Calculated properties

| formula | symmetry | case | theory | remark | result |
|---|---|---|---|---|---|
| VTiSi2 | Pmmm | neutral Ti-on-V antisite, 32-atom cell | GGA-PBE | - | density of states N(E) averaged over approximately E_F ± 0.4 eV 0.693 states/eV per atom |
| Mo6GaAl | Pm-3, No. 200 | neutral Al-on-Ga antisite (Al_{Ga}), 32-atom simulation cell | GGA-PBEsol | - | density of states N(E) averaged over approximately E_F ± 0.4 eV 0.434 states/eV per atom |
| TiAl4 | C2/m, No. 12 | - | LAK | - | density of states N(E) averaged over approximately E_F ± 0.4 eV 0.506 states/eV per atom |
| CaZrCo4Si4 | C2/m, No. 12 | - | GGA-PBEsol | - | density of states N(E) averaged over approximately E_F ± 0.4 eV 0.566 states/eV per atom |
| TiW2TaSi4 | Pmm2, No. 25 | substitutional Zn impurity at the Si site (Zn_{Si}) (next to 6 Si, 2 Ta, 1 Ti and 3 W), 25% Zn-doped | DFT-LDA | - | density of states N(E) averaged over approximately E_F ± 0.4 eV 0.605 states/eV per atom |
| PtNiCu6 | P4/mmm, No. 123 | substitutional Zn impurity at the Ni site (Zn_{Ni}), site fraction 1/4 | DFT-LDA | - | density of states N(E) averaged over approximately E_F ± 0.4 eV 0.404 states/eV per atom |
| Ag6AlSn | Pmm2, No. 25 | substitutional Cu impurity at the Ag site (Cu_{Ag}) (site 4 of 4), site fraction 1/24 | GGA-PBE | - | density of states N(E) averaged over approximately E_F ± 0.4 eV 0.291 states/eV per atom |
| Hf5TiN6 | P-3m1 | Ta substituting for Hf (site 2 of 3), 1 in 20 | GGA-PBEsol | - | density of states N(E) averaged over approximately E_F ± 0.4 eV 0.329 states/eV per atom |
| Sn3Ge5 | P-43m, No. 215 | neutral Sn vacancy defect (Vac_{Sn}), 32-atom simulation cell | GGA-PBE | - | density of states N(E) averaged over approximately E_F ± 0.4 eV 0.275 states/eV per atom |
| HfTiTe4 | P-3m1, No. 164 | neutral Ti-on-Te antisite (Ti_{Te}) (next to 3 Hf), 24-atom simulation cell | GGA-PBEsol | - | density of states N(E) averaged over approximately E_F ± 0.4 eV 0.599 states/eV per atom |
| PbSi2Ge3 | P3m1, No. 156 | - | r²SCAN | - | density of states N(E) averaged over approximately E_F ± 0.4 eV 0.138 states/eV per atom |
| B9GeAl2Sb12 | Cm, No. 8 | pair in the close arrangement | r²SCAN | doubtful: the cells may differ in a second way, such as a distortion that only some of them made, so their differences needn't come from the stated change | density of states N(E) averaged over approximately E_F ± 0.4 eV 0.145 states/eV per atom |
| HfVSi | P4/nmm | Zr substituting for Hf, 25% Zr | DFT-LDA | - | density of states N(E) averaged over approximately E_F ± 0.4 eV 0.523 states/eV per atom |
| SrPt5 | P6/mmm | - | GGA-PBE | - | density of states N(E) averaged over approximately E_F ± 0.4 eV 0.725 states/eV per atom |
| MgHfRe2Fe2 | Pm, No. 6 | - | GGA-PBEsol | - | density of states N(E) averaged over approximately E_F ± 0.4 eV 0.911 states/eV per atom; electron spin polarization in an energy window around E_F -4.86 %; highest spin moment of any atom 1.147 Bohr magnetons |
| NaCl-type lanthanum monoselenide | - | - | vdW-DF | - | density of states N(E) averaged over approximately E_F ± 0.4 eV 0.680 states/eV per atom |
| W2V2S5Te3 | Cm, No. 8 | neutral S vacancy defect (Va_{S}) (site 2 of 5), 24-atom simulation cell | GGA-PBEsol | - | density of states N(E) averaged over approximately E_F ± 0.4 eV 0.519 states/eV per atom; electron spin polarization in an energy window around E_F -2.82 %; total spin magnetic moment of the cell 1.461 Bohr magnetons; highest spin moment of any atom 0.656 Bohr magnetons |
| Nb2W2SSe7 | Pm, No. 6 | - | PBE+D3(BJ) | doubtful | density of states N(E) averaged over approximately E_F ± 0.4 eV 0.391 states/eV per atom |
| ZrTi2N3 | I4/mmm | neutral N vacancy (next to 5 Ti and 1 Zr), 30-atom cell | r2SCAN+SOC | - | density of states N(E) averaged over approximately E_F ± 0.4 eV 0.426 states/eV per atom |
| SrGa2 | P6/mmm | Ca substituting for Sr, 1 in 8 | vdW-DF2 | - | density of states N(E) averaged over approximately E_F ± 0.4 eV 0.429 states/eV per atom |
| Hf2ZrSTe3Se2 | Cm, No. 8 | - | rev-vdW-DF2 | - | density of states N(E) averaged over approximately E_F ± 0.4 eV 0.233 states/eV per atom; ΔE_mix vs. Cm Hf2ZrSSe5 and Cm Hf2ZrSTe5 5.048 meV/atom |
| V6Bi3Sb | R3m, No. 160 | - | rev-vdW-DF2 | - | density of states N(E) averaged over approximately E_F ± 0.4 eV 0.930 states/eV per atom |
| Pt10Tl2AsP | Pmmm, No. 47 | - | GGA-PBE | - | density of states N(E) averaged over approximately E_F ± 0.4 eV 0.257 states/eV per atom |
| Si4GeC3 | P-43m, No. 215 | - | r²SCAN | - | density of states N(E) averaged over approximately E_F ± 0.4 eV 0.090 states/eV per atom |